First-principles data

Task: estimate the PBEsol result for tetragonal Ti5NbMo4Co2 [I4/mmm].
Answer: bulk elastic modulus 192 GPa

Task: estimate the r²SCAN+D3(BJ) result for Sb incorporated on the Te sublattice in trigonal GaAlTeS [P3m1] (1-in-9 replacement) (remark: doubtful: the moment doesn't fit the electron count, so bands are partly filled on this k-mesh).
Answer: total spin magnetic moment of the cell 0.556 Bohr magnetons and maximum site-projected spin moment 0.089 Bohr magnetons

Task: estimate the r²SCAN+SOC result for a neutral vacant Sc site (site 3 of 3) in tetragonal Sc5AuAl4 [P4/mmm] (supercell size: 40 atoms, reference: pure elements).
Answer: E_f 1.4 eV

Task: estimate the SevenNet-0 (machine-learned potential) result for a neutral vacant B site in cubic LiCa4B3N6 [Im-3m] (supercell size: 28 atoms, reference: pure elements).
Answer: E_f 4.4 eV

Task: estimate the r2SCAN result for tetragonal Sn3Pb [I-42d].
Answer: atomic volume 29 Å3/atom

Task: estimate the PBEsol+DMFT result for tetragonal ZrTiPd [P4/nmm].
Answer: maximum dynamically screened moment of a d shell in the paramagnetic state 0.157 Bohr magnetons, largest instantaneous d-shell magnetic moment 1.666 Bohr magnetons and QP mass enhancement 1.090

Task: estimate the PET-OMat-S (machine-learned potential) result for tetragonal Ni2InBi3 [P4_2/mcm].
Answer: ΔEf 0.0 eV atom⁻¹

Q: What does HSE06 give for a (100) slab of tetragonal Ti2VC3 [I4/mmm] (slab thickness = 9.0 Å) (remark: doubtful: it includes the strain energy of another functional's geometry)?
A: The surface energy is 3.7 J m⁻².

Task: estimate the PBEsol result for a (100) slab of tetragonal CaAg2SnS4 [I-42m] (slab thickness = 12.2 Å).
Answer: surface energy 0.6 J m⁻²

Task: estimate the HSE06 result for a (001) slab of tetragonal PtAu [P4/nmm] (slab thickness = 8.1 Å) (remark: doubtful: it includes the strain energy of another functional's geometry).
Answer: surface energy 1.0 J m⁻²

Task: estimate the r²SCAN+D3(BJ) result for a neutral vacant Si site in cubic U4Re7Si6 [Im-3m] (supercell size: 34 atoms, reference: pure elements).
Answer: E_f 4.1 eV

Task: estimate the BEEF-vdW result for Cr [Pm-3n].
Answer: density of electronic states g(E) within roughly 0.4 eV on either side of the Fermi level 0.893 states/eV per atom

Task: estimate the PBEsol result for VNiGa2 [P4/mmm] (remark: without LO-TO splitting).
Answer: highest phonon wavenumber at q = 0 (without LO–TO splitting) 277 1/cm

Q: What does EAM (force field) give for tetragonal Co4Pd4PtNi4 [I4/m]?
A: The atomic volume is 13 Å3/atom.

Q: What does PBEsol give for a (11-20) slab of trigonal Mg2CdHgSe4 [P3m1] (slab thickness = 6.4 Å)?
A: The ionization potential is 5.8 eV.

Q: What does PBEsol give for Cl substituting for O (3-fold site) in Na2Te2O7 [Imma] (1 in 28)?
A: The computed largest gap near EF is 0.529 eV and the computed E_LUMO − E_HOMO is 0.000 eV.

Q: What does r2SCAN give for cubic Mn15RuN16 [Im-3m] (remark: not the ground state)?
A: The density of electronic states g(E) within roughly 0.4 eV on either side of the Fermi level is 0.395 states/eV per atom, the spin polarization near EF is 46.29 % and the maximum site-projected spin moment is 3.546 Bohr magnetons.

Task: estimate the SCAN result for a (10-10) slab of hexagonal LiIO3 [P6_3] (slab thickness = 18.7 Å).
Answer: computed smallest direct gap 3.893 eV

Q: What does PBEsol give for Ru substituting for Al in rhombohedral LaAlO3 [R-3c] (7.14% Ru)?
A: The total spin magnetic moment of the cell is 1 Bohr magnetons and the maximum site-projected spin moment is 0.601 Bohr magnetons.

Task: estimate the r2SCAN result for a (101) slab of tetragonal Mg4Pt5Cu [P4/mmm] (slab thickness = 11.6 Å).
Answer: work function φ 3.8 eV

Q: What does vdW-DF2 give for a (100) slab of tetragonal VCr7 [I4/mmm] (slab thickness = 6.0 Å)?
A: The work function φ is 5.1 eV.

Q: What does r2SCAN give for Si incorporated on the As sublattice (9-fold site) in hexagonal CaPd6As4 [P-6m2] (1-in-12 replacement)?
A: The substitutional energy is -0.9 eV.

Task: estimate the mBEEF result for La2CuZn4Al3 [P-4m2].
Answer: density of electronic states g(E) within roughly 0.4 eV on either side of the Fermi level 0.474 states/eV per atom

Q: What does r2SCAN give for monoclinic CoCu7 [P2_1/m] (remark: doubtful)?
A: The Voigt–Reuss–Hill shear modulus is 55.61 GPa, the VRH-averaged elastic modulus E is 149.9 GPa, the ν_VRH is 0.348, the longitudinal wave velocity of the polycrystalline aggregate is 5.104 km s⁻¹, the polycrystalline transverse sound velocity is 2.466 km s⁻¹ and the Debye temperature from elastic constants is 366.3 K.